When hafnium germanate (space group Cmmm) is calculated with GGA-PBE, the calculated widest gap in the density of states around E$_F$ is 1.783 eV and the calculated highest occupied to lowest unoccupied eigenvalue gap is 1.783 eV.
When the (100) face of ordered CdSe$_{0.5}$Te$_{0.5}$ (space group Pmn2$_1$) (4.4 Å thick) is calculated with GGA-PBEsol, the calculated energy band gap is 2.21 eV.
We ran GGA-PBE on an In$_{\mathrm{Hg}}$ center (site 2 of 2) in Cd$_2$HgS$_3$ (space group P3m1) (site fraction 1/6) and found that its calculated widest gap in the density of states around E$_F$ is 0.406 eV and its calculated highest occupied to lowest unoccupied eigenvalue gap is 0.000 eV.
We ran GGA-PBEsol on a sheet of molybdenum ditelluride and found that its ionization potential is 4.89 eV.
When the (11-20) face of GaAl$_3$As$_3$Bi (space group R3m) (8.3 Å thick) is calculated with r²SCAN, the ionization potential is 5.05 eV.
When the (001) face of FeCoNi (space group P2/m) (6.1 Å thick) is calculated with GGA-PBE, the WF is 4.92 eV.
When a neutral O vacancy (next to 1 Ir and 2 Ti) in TiIrO4 (space group Cmmm) (24-atom cell, from the pure elements) is calculated with PW91 (remark: doubtful: it includes the strain energy of another functional's geometry), the energy of formation is 3.68 eV.
We ran PBE+D3(BJ) on a sheet of WSSe (space group P-3m1) (layer count 4) and found that its EA is 3.59 eV.
When the (110) face of NaIn (space group Pm-3m) (16.1 Å thick) is calculated with PET-OMAD-S (machine-learned potential), the surface energy per unit area is 0.11 J/m².
When BaSr2Si6N2O12 (space group P-3) is calculated with GGA-PBEsol, the heat of formation is -2.77 eV per atom.
We ran GGA-PBEsol on the (11-20) face of Ti$_2$Co$_3$Al$_3$ (space group R3m) (6.9 Å thick) and found that its average DOS within approximately ±0.2 eV of the Fermi level is 0.965 states/eV per atom, its spin polarisation near the Fermi level is -31.42 % and its maximum atom-resolved spin moment is 1.805 Bohr magnetons.
We ran GGA-PBEsol on the (010) face of WRuO$_4$ (space group Cmmm) (3.4 Å thick) and found that its average nearest-neighbour interatomic distance is 1.932 Å, its film thickness measured between the outermost atomic centers is 2.589 Å and its minimum distance between any two atoms is 1.897 Å.